Computed values

Pt3ZnB (space group R-3m) / r2SCAN / plasma frequency 3.59 eV / rms Fermi velocity 6.35 ×10⁵ m/s / resistivity times mean free path 25.9 ×10⁻¹⁶ Ω m² / lowest plasma frequency 2.90 eV / highest plasma frequency 4.67 eV / resistivity times mean free path along best axis 16.5 ×10⁻¹⁶ Ω m²
monoclinic LaAu11Zn (space group C2/m, No. 12) / r2SCAN / mean Bader basin volume (La) 21.1 Å³ / mean Bader basin volume (Au) 19.4 Å³ / mean Bader basin volume (Zn) 11.2 Å³
monoclinic FrLi3Te2 (space group C2/m, No. 12) / r2SCAN+rVV10 / electron mass (at 21° from c) 0.49 m_e / electron mass (at 13° from [101]) 0.58 m_e / electron mass (along b) 0.63 m_e
tetragonal ordered Hf0.25Ti0.75Fe (space group P4/mmm, No. 123) / r2SCAN / interband ε2 (3 eV) 33 / interband ε2 (5 eV) 12
monoclinic CoSnSe3 (space group P21/m, No. 11) / r2SCAN+rVV10 / electrons per atom (filled shells, Co 3d) 7.7 / band centre from the Fermi level (filled shells, Co 3d) -1.71 eV / electrons per atom (filled shells, Sn 5s) 1.6 / band centre from the Fermi level (filled shells, Sn 5s) -6.76 eV / electrons per atom (filled shells, Sn 5p) 2.0 / electrons per atom (filled shells, Se 4p) 4.4
monoclinic BiAuSnTe3 (space group P21/m, No. 11) / r2SCAN+rVV10 / formation energy -0.1 eV/atom
tetragonal ZrNiSiP (space group P4/nmm, No. 129) / r2SCAN / colour CIELAB (L*) 74 / colour CIELAB (a*) 6 / colour CIELAB (b*) 0.00 / colour CIELAB (C*) 6
tetragonal Cs2NiSF6 (space group I4/mmm, No. 139) / r2SCAN+U / electron effective mass 3.80 m_e
hexagonal Cs3TeSe (space group P-6, No. 174) / r2SCAN+rVV10 / nearest neighbours (Se–Se) 2.41 Å / nearest neighbours (Cs–Se) 3.56 Å / nearest neighbours (Cs–Te) 3.81 Å
monoclinic V2Mn4Zn3C3 (space group C2/c, No. 15) / r2SCAN / formation energy -0.2 eV/atom
tetragonal nickel chromite / r2SCAN+U / quadrupole coupling size (Cr) 5.85 MHz / highest NQR line (Cr) 2.97 MHz / field gradient Vzz (O) 2.17 ×10²¹ V/m² / field gradient's asymmetry (O) 0.31 / quadrupole coupling size (O) 1.34 MHz / highest NQR line (O) 0.395 MHz
mottramite (lead copper vanadate hydroxide) / r2SCAN+U / field gradient Vzz (Pb) 14.8 ×10²¹ V/m² / field gradient's asymmetry (Pb) 0.31 / field gradient Vzz (Cu) -17.4 ×10²¹ V/m² / field gradient's asymmetry (Cu) 0.45 / quadrupole coupling size (Cu) 92.6 MHz / highest NQR line (Cu) 47.8 MHz